crystal & case & theory & remark & defect-induced change in the 2p binding energy of one gallium atom 2.2 Å from the center of the defect (initial-state model, relative to the perfect crystal) [eV] & defect-induced change in the 2p binding energy of one gallium atom 2.3 Å from the center of the defect (initial-state model, relative to the perfect crystal) [eV] & defect-induced change in the 2p binding energy of one gallium atom 2.6 Å from the center of the defect (initial-state model, relative to the perfect crystal) [eV] & defect-induced change in the 2p binding energy of one gallium atom 2.7 Å from the center of the defect (initial-state model, relative to the perfect crystal) [eV] & defect-induced change in the 2p binding energy of one gallium atom 3.1 Å from the center of the defect (initial-state model, relative to the perfect crystal) [eV] & defect-induced change in the 2p binding energy of one gallium atom 3.3 Å from the center of the defect (initial-state model, relative to the perfect crystal) [eV] \\
\hline
β-gallium oxide & (S$_{O}$–Li$_{i}$) defect complex, O site (3 × Ga, 1.84–1.94 Å), q = +1 & DFT (r2SCAN) & such values missed their lab check, which had only other elements & 0.60 & 0.51 & 0.68 & 0.65 & 0.52 & 0.61 \\